Simulation summary

At the DD-r2SCAN level, a vacancy of Al next to a vacancy of O in theta-Al2O3 in C2/m (in its lowest form at each charge) (remark: not checked against measurements) shows a relaxation volume (charge 0) of -3.4 Å³.

At the DD-r2SCAN level, manganese in an interstitial position (Mn_i) in zinc-blende Si0.5Ge0.5 in F-43m (an ordered alloy, in its lowest form at each charge) (remark: not checked against measurements) shows a relaxation volume (charge +1, Fermi level at the valence band top) of 9.0 Å³, a relaxation volume (charge +1, Fermi level at the conduction band bottom) of 6.4 Å³, a slope of the formation energy with tensile biaxial strain in the (001) plane (charge +1, Fermi level at the valence band top) of -63 meV/%, a slope of the formation energy with tensile strain under uniaxial stress along [110] (charge +1, Fermi level at the valence band top, minimum over orientations) of -36 meV/% and a slope of the formation energy with tensile strain under uniaxial stress along [110] (charge +1, Fermi level at the valence band top, maximum over orientations) of -26 meV/%.